1. C49 zirconium disilicide, neutral Zr self-interstitial (Zr_i), 30-atom simulation cell, Si-rich chemical potentials: SevenNet-l3i5 (machine-learned potential) formation enthalpy 4.61 eV